Task: estimate the r2SCAN+rVV10 result for ZrSn3S7Se (P3m1).
Answer: harmonic mean of the directional hole effective masses 0.560 m_e

Task: estimate the rVV10 result for monoclinic AgB₂CuO₄ (C2).
Answer: harmonic mean of the directional hole effective masses 2.318 m_e, modulus of rigidity (Hill average) 23.77 GPa, E_Hill 63.96 GPa, highest Γ-point phonon frequency of the simulation cell 1207 cm⁻¹, formation energy referenced to the C2/c phases of AgBO₂ and CuBO₂ 24.76 meV atom⁻¹ and polycrystalline Poisson's ratio ν (Hill average) 0.345

Q: What does r2SCAN+D3(BJ) give for cubic Mg₆O₈Zr (Fm3̄m) (remark: doubtful)?
A: The harmonic mean of the directional hole effective masses is 2.024 m_e.

Task: estimate the PBEsol result for orthorhombic Pt₄SiSn₃Ti₄ (Pmm2) (remark: doubtful).
Answer: harmonic mean of the directional hole effective masses 0.801 m_e

Q: What does LMBJ give for tetragonal Cd₄SSeTe₂ (P4̄2m)?
A: The harmonic mean of the directional hole effective masses is 0.374 m_e.

Q: What does PBEsol give for trigonal O₂SSc₂ (P3̄m1)?
A: The harmonic mean of the directional hole effective masses is 0.678 m_e, the modulus of rigidity (Hill average) is 78.50 GPa, the E_Hill is 200.2 GPa, the elastic stiffness coefficient c11 is 243.9 GPa and the elastic stiffness coefficient c12 is 107.3 GPa.

Q: What does r2SCAN give for monoclinic AlC₂F₄Lu₃ (Cm) (remark: doubtful)?
A: The harmonic mean of the directional hole effective masses is 0.999 m_e.

Q: What does optB86b-vdW give for In2SeS5 (P1)?
A: The harmonic mean of the directional hole effective masses is 1.341 m_e.

Task: estimate the BEEF-vdW result for orthorhombic AsIrTe (Pca2₁).
Answer: harmonic mean of the directional hole effective masses 0.350 m_e

Task: estimate the LAK result for HfSi2C3 (P3m1).
Answer: harmonic mean of the directional hole effective masses 2.104 m_e

Q: What does PBEsol give for cubic Ba₂O₆SSr (Fm3̄m) (remark: doubtful)?
A: The harmonic mean of the directional hole effective masses is 2.069 m_e.

Task: estimate the PBEsol result for monoclinic AsAuKRb (P2₁/m) (remark: doubtful).
Answer: harmonic mean of the directional hole effective masses 1.468 m_e